Calculated properties

r2SCAN meta-GGA run on a-InGaO (In:Ga = 3:1), O atom (bonded to 3 In at 2.07 to 2.14 Å) (the lower in coupling of 2 such), quenched, defect-free, sample ID 5 (remark: such values missed their lab check; a learned potential made the glass) finished: ¹⁷O quadrupolar coupling constant C_Q = 3.04 MHz, electric field gradient asymmetry parameter = 0.69
r2SCAN+rVV10 run on β-phase Si3N4 (0001) surface functionalized with NH2 at 6.0 groups/nm² and NH at 6.0 groups/nm², etch step (*N)2(*NH)Hf(NH2) + HCl(g) → (*N)2(*NH)HfCl + NH3(g) (HCl replacing NH2; Hf in place of the reacting Si atom; the site also has a dative bond to *NH), cell area 1.50 nm² finished: slab valence band maximum (VBM) including surface states, relative to vacuum, before reaction = -4.28 eV, E_LUMO − E_vac of the slab before reaction = -0.64 eV, slab HOMO energy vs. vacuum after reaction, with any gas-phase product removed = -4.75 eV, E_LUMO − E_vac of the slab (after the step, any gaseous product desorbed) = -0.83 eV
rev-vdW-DF2 run on MoCl5 on Si-precovered Mo(321) (5.4 Si/nm²), supercell area of 1.11 nm² (remark: an adsorbed state may be short-lived; it may split as it lands) finished: net Bader charge of the adsorbate = -1.61 e, Δφ on adsorption = 1.09 eV, ω_max of the adsorbate (harmonic) = 345 cm^-1
r2SCAN meta-GGA run on amorphous In-Ga-Zn oxide (In:Ga:Zn = 2:1:2), Zn atom (bonded to 4 O at 1.94 to 2.05 Å) (the lower in coupling of 2 such), defect-free, quenched sample 5 (remark: such values missed their lab check; a learned potential made the glass) finished: ⁶⁷Zn NQCC (C_Q) = 13.5 MHz, electric field gradient asymmetry parameter = 0.63
HSE06 on r2SCAN geometries run on a-InGaO (In:Ga = 2:1), Ga atom (bonded to 4 O; 2.88 Å from the defect) at an O vacancy (charge +2; the missing O was bonded to 2 In and 1 Ga; nearest metals In at 2.2 Å, In at 2.2 Å, Ga at 2.9 Å, In at 3.1 Å and Ga at 3.2 Å) (remark: such values missed their lab check; a learned potential made the glass) finished: quadrupole interaction constant C_Q of the ⁷¹Ga nucleus = -14.4 MHz
LC-ωPBE-D3(BJ)/SMD//B3LYP-D4 run on the aqueous cleavage of the Hf-O bond of Hf(OH)3-OTi(OH)3 (a cluster model of doped or mixed HfO2) by H2O2 (keeping its O-O bond), 3 further explicit waters, etchant at 1 mol/L, a path on which the metal first binds the new group (remark: this method missed its lab check; the metal has fewer neighbors than in many solids, so may react far more easily than its film; the metal may hold too few waters; ωB97M-V's barriers on metals are below measured ones; forms with a further bridge, which can be much lower, were left out) finished: largest free energy barrier at 25 °C measured from the reactants or any preceding minimum = 58.5 kJ mol⁻¹, base-10 logarithm of the per-bond Eyring rate in s⁻¹ at 25 °C and an etchant concentration of 1 mol L⁻¹ = 2.5
harmonic transition-state theory on rev-vdW-DF2 run on reaction Al(C2H5)2(EtCp)* → Al(C2H5)(EtCp)* + C2H5* on Al/Ru-terminated RuAl(110) (remark: this method missed its lab check on barriers) finished: log10 of the reaction probability per gas-surface collision at 300 °C = 0.0
r2SCAN meta-GGA run on ZB GaAs, Mg–Li defect pair (Mg_Ga–Li_i), charge 0, atom: Mg with 4 As at 2.52 to 2.60 Å and 1 Li at 2.89 Å, part of the defect finished: ground-state partial charge on magnesium from Bader analysis = 1.53 e
HSE06 hybrid DFT run on Aurivillius-phase Ta2Bi2SrO9 (Cmc21, No. 36), Au atom occupying a Bi lattice site finished: upper limit of the stable charge-state range = 4 e, lowest stable charge state = -2 e
r2SCAN meta-GGA run on a-InGaZnO (In:Ga:Zn = 3:2:1), O atom (bonded to 2 Ga and 2 Zn at 1.88 to 2.37 Å), quenched, defect-free, sample ID 6 (remark: such values missed their lab check; a learned potential made the glass) finished: ¹⁷O quadrupolar coupling constant C_Q = 3.90 MHz, electric field gradient asymmetry parameter = 0.29
r2SCAN meta-GGA run on monoclinic HfO2 (P21/c), Ir on Hf's site finished: nearest-neighbour distance dNN of Ir (neighbour: O), charge -5 = 1.95 Å, distance of the Ir atom from the lattice site, charge -5 = 1.41 Å
r2SCAN+rVV10 on rev-vdW-DF2 geometries run on 4H-SiC(0001), with one OH on each top Si atom, ordered monolayer of the silanetriol C12H25F3O3Si (O-H* + R-Si(OH)3 → O-Si(OH)2R* + H2O, R = 12,12,12-trifluorododecyl), 3.49 molecules per nm², 2 per cell (remark: this kind of calculation missed its lab check; on the hexagonally stacked one of this polytype's two terraces; such changes were mostly too negative; the silanes aren't cross-linked; the uncoated slab has two close forms, which differ in work function) finished: vacuum level shift ΔE_vac on coating, excluding band bending = 2.16 eV
r2SCAN meta-GGA run on a-InGaZnO (In:Ga:Zn = 1:4:1), O atom (bonded to 1 In and 2 Ga; 2.74 Å from the defect) at an O vacancy holding one H (charge +1; as H on metal; the missing O was bonded to 3 Ga and 1 Zn; nearest metals Ga at 1.8 Å, Ga at 2.0 Å, Ga at 2.4 Å, Zn at 2.6 Å and Ga at 3.6 Å) (remark: not checked against measurements; a learned potential made the glass; without the cell's charged background, about 0.2 eV higher per unit of positive charge; with the core hole its sign may differ) finished: O 1s XPS binding energy shift (initial-state approximation) referenced to the mean of all O sites in the defect-free film = -0.12 eV, defect-induced initial-state shift in the O 1s binding energy of the same atom = 0.04 eV
HISS run on O vacancy near the interface of amorphous Al2O3 on one-layer MoS2, a-Al2O3 side, 4.8 Å from interface 2, site with 3 Al nearest neighbors (remark: one site in one model; shallow levels aren't counted; a lower structure may be missing) finished: stable charge state across the band gap of monolayer MoS2 = 2 e
r2SCAN+rVV10 run on pristine rutile SnO2(110), ligand transfer O* + MoF6 → O-MoF5* + F*, which hands F to a top Sn atom (originally bonded to 5 O), 1.29 nm² supercell (remark: sensitive to the slab's thickness; the saddle may be that of another motion) finished: Bader charge of the reacting Sn atom at the transition state = 2.65 e, Bader charge of the reacting O atom at the transition state = -1.18 e, Bader charge of the reacting Mo atom at the transition state = 3.16 e, Bader charge of the reacting F atom at the transition state = -0.74 e
HSE06 on r2SCAN geometries run on Si (Fd-3m, No. 227), hafnium interstitial at the Lomer edge dislocation, Burgers vector 1/2⟨110⟩, line along ⟨110⟩, glide plane (001), core structure: 5/7 ring, one defect per 15.4 Å of line (remark: not checked against measurements; the crystal between the cell's cores is strongly sheared) finished: (0/-1) transition level above the bulk valence band maximum for the defect in bulk material = 1.10 eV
r2SCAN ΔSCF on r2SCAN+rVV10 geometries run on amorphous SiO2 with 4.1 OH groups/nm², Si atom (in C2H5OSi; bonded to O, and to 3 O of the surface) of the adsorbed product of the step O-H* + (O)2Si(OEt)2* → (O)3Si(OEt)* + EtOH (earlier: Si(OEt)4 binds at O-H and loses OEt as EtOH, then the grafted group loses OEt as EtOH to another O-H), 0.69 nm⁻² coverage (remark: its lab check passed, but had no case like this; one small patch, and a learned potential made the glass; the surface is metastable, as it has a lower form; the product may have lower forms) finished: Si 2p3/2 binding energy (referenced to the vacuum level of the adsorbate-free surface, calibrated to one measured line) = 108.78 eV, ΔBE(Si 2p3/2) vs. the substrate peak = -0.08 eV, Si 2p3/2 core-level shift excluding final-state screening, relative to the same line of the substrate = -0.19 eV, final-state contribution to the Si 2p3/2 core-level shift relative to the substrate peak = 0.11 eV
r2SCAN meta-GGA run on hydrogen interstitial (H_i) in a-In-Sn-Zn-O with In:Sn:Zn = 4:1:1, charge: -1, species: hydroxyl, metal neighbors of O: In 2.17 Å, Sn 2.33 Å, In 2.33 Å, H to next O: 1.78 Å (remark: a learned potential made the glass; this method's wavenumbers just missed their lab check) finished: harmonic wavenumber of the O–H stretching mode = 3450 cm^-1, O–H bond distance = 0.977 Å, QB(H) = 0.59 e
r2SCAN+rVV10 run on amorphous InGaZnO4 with 6.9 OH/nm², band of the Hf-O stretch of OH bonded to Hf and In (mixed with the In-O stretch of OH bonded to Hf and In; one mode per cell) at the reacting site after the step O-HfCl3* + H2O → O-HfCl2(OH)* + HCl (earlier: HfCl4 binds at O-H and loses Cl as HCl), 1.2 nm² surface cell (remark: not checked against measurements; one small patch, and a learned potential made the glass; other bonds also changed, which the equation doesn't show; the product may have lower forms; less sure, as it couples to atoms that were held) finished: out-of-plane IR intensity per cell = 22 km/mol
optB88-vdW//rev-vdW-DF2 run on CH3CHNCH3 adsorbate on Al/Cu-terminated η2-CuAl(001) slab (axes b < c < a) (remark: the same calculation in rev-vdW-DF2 missed its lab check on binding energies) finished: ΔG_ads (harmonic approximation, 200 °C, 10 Pa) = -0.55 eV, ΔG_ads (harmonic approximation, 300 °C, 10 Pa) = -0.26 eV, ΔG_ads (harmonic approximation, 400 °C, 10 Pa) = 0.02 eV
RPBE//rev-vdW-DF2 run on surface reaction HCOOH_ads → COOH_ads + H_ads on Rh(211) with 2.8 × 10¹⁴ cm⁻² of preadsorbed CH2CHCH2, supercell area of 1.07 nm² (remark: the layer rearranges into a higher form than its reference, and a lower one may exist; any barrier to entering the layer is left out) finished: apparent activation barrier, referenced to the gas-phase reactant = 0.79 eV
r2SCAN ΔSCF on HSE06 geometries run on Al2O3 on cation-terminated In0.5Ga0.5As(001), O atom (bonded to 1 Si at 1.64 Å and 1 Al at 1.91 Å with an angle of 123°; bonded to the added Si; 0.4 Å into the amorphous Al2O3 from the interface) at a Ga dangling bond (backed by two As and one O) with Si in place of the Ga (charge +1; spin moment 1 μB; 0.5 Å into the In0.5Ga0.5As from the interface) in a stack (remark: atoms' shifts narrowly missed their lab check; one small model of the interface; the alloy is an ordered stand-in; the mean of any spin-split line; the defect has rebonded away from its first site) finished: EB − ⟨EB⟩ for O 1s (average taken inside the amorphous Al2O3 without the defect) = 0.21 eV
r2SCAN+rVV10//rev-vdW-DF2 run on SiH4 adsorbed on Ru/Si-terminated CsCl-type RuSi(110) precovered with 13.4 O per nm², 0.97 nm² cell (remark: the same calculation in rev-vdW-DF2 missed its lab check on clean surfaces; the surface itself rearranges; the layer rearranges into a lower form than its reference; it may split as it lands; may include a further rebuilding of the surface) finished: adsorption energy (negative values indicate binding) = -0.29 eV
HSE06 on r2SCAN geometries run on a-InGaZnO (In:Ga:Zn = 2:1:1), O atom (bonded to 3 In and 1 Ga; 2.92 Å from the defect) at interstitial H (charge -1; as H on metal; nearest metals In at 1.8 Å, Ga at 1.9 Å, Ga at 2.7 Å, Ga at 3.2 Å and In at 3.2 Å) (remark: such values missed their lab check; a learned potential made the glass; the structure isn't a minimum in HSE06; usually not the lowest form at this charge; includes a lasting rearrangement of the glass; the sign means little, as η is near 1) finished: ¹⁷O quadrupolar coupling constant C_Q = 1.26 MHz
PBEsol on r2SCAN+rVV10 geometries run on V/o-HfO2/V stack in short circuit ((001)-oriented Pca2_1 film, (110)-oriented metal), film thickness 8 cation planes, BCC V electrodes strained to the film, sharp interfaces, single domain, cubic fluorite reference for P (remark: the same calculation in r2SCAN+rVV10 missed its lab check; includes any change in the interface's bonding) finished: electron barrier with polarization pointing away from the electrode minus that with it pointing toward the electrode = 0.22 eV
transition-state theory with Eckart tunneling on ωB97M-V//ωB97X-D3(BJ) run on gas-phase silylation Ni(EtCp)2 + SiH4 → Ni(EtCp)(SiH3) + EtCpH, EtCpH: 1-ethylcyclopentadiene (remark: not checked against measurements) finished: log10 rate constant (cm3 molecule-1 s-1, 100 °C, high-P limit) = -36.7, log10 rate constant (cm3 molecule-1 s-1, 200 °C, high-P limit) = -31.8, log10 rate constant (cm3 molecule-1 s-1, 300 °C, high-P limit) = -28.6, log10 rate constant (cm3 molecule-1 s-1, 400 °C, high-P limit) = -26.3
rev-vdW-DF2 run on TiO2(101) (anatase, clean surface), ordered monolayer of the carboxylic acid C8H8O2 (R-COOH → RCOO* + H*, R = benzyl, H* on a surface anion), coverage 5.17 molecules nm⁻², 2 per surface cell (remark: this kind of calculation missed its lab check; such tilts were far too large) finished: average tail tilt angle from the surface normal = 20.5 degrees
rev-vdW-DF2 run on Ru(0001) surface step HCHO(a) → CH2(a) + O(a) (1.9 MeCp/nm² preadsorbed), supercell area of 1.59 nm² (remark: not checked against measurements) finished: ΔEr (each adsorbed species calculated separately) = -1.00 eV
HSE06 hybrid DFT run on wurtzite BeO (P63mc, No. 186), diffusion of O-site Cl via O vacancies, path: the lowest for long-range travel within one plane, charge +3 (remark: the pair may not be bound; a rival form or path lies close; not checked against measurements) finished: migration volume (positive if pressure raises the barrier) = 2.6 Å³, slope of migration energy vs. tensile biaxial strain in the (001) plane = -78 meV/%, minimum strain derivative of the migration barrier over orientations, uniaxial stress along [100] (tensile strain positive) = -53 meV/%, maximum strain derivative of the migration barrier over orientations, uniaxial stress along [100] (tensile strain positive) = 18 meV/%
HISS run on complex of one oxygen vacancy and 2 hydrogen atoms near the interface of amorphous Al2O3 on single-layer WSe2, distance from interface 1 into the amorphous Al2O3: 1.7 Å (remark: one site in one model; includes a wider rearrangement of the stack; the same calculation in HSE06 missed its lab check) finished: Fermi level at the +2/0 charge-state crossover, relative to the monolayer WSe2 VBM = 0.93 eV
r2SCAN meta-GGA run on a-InGaZnO (In:Ga:Zn = 3:1:1), In atom (with a share of the trapped electrons; neighbours O at 2.16, 2.18, 2.31 and 2.57 Å; nearest metal Zn at 2.68 Å; 2.62 Å from the defect) at an O vacancy holding one H (charge -1; as H on metal; the missing O was bonded to 2 In and 2 Zn; nearest metals Zn at 1.8 Å, Zn at 1.9 Å, In at 2.1 Å, In at 2.6 Å and Zn at 3.7 Å) (remark: a learned potential made the glass; it may ionize in a larger cell; metals trap two of the electrons, and in HSE06 such forms are almost never as stable as charge +1) finished: increase in s-electron count within the atomic sphere relative to the same atom without the defect = 0.20
PBE0-D3(BJ) on r2SCAN+rVV10 geometries run on a-SiC:H with 42 at.% H (modeled as Si40C44H60), reaction Si-Si + HBr → Si-Br + H-Si of one molecule with one Si-Si bond, attack on one representative Si center with 1 H, 2 C and 1 Si neighbors, breaking its 2.39 Å bond to Si with 2 C and 2 Si neighbors at 95°, 115° and 130° to that bond (remark: barely checked against measurements; the glass is a bond-switching model; probably about 0.2 eV too low, to judge by coupled cluster on molecules; the highest of 2 saddles) finished: TS energy (relative to the isolated molecule and bare glass) = 2.22 eV, barrier to reaction from the molecule's energetically most favourable state beside the bond = 1.87 eV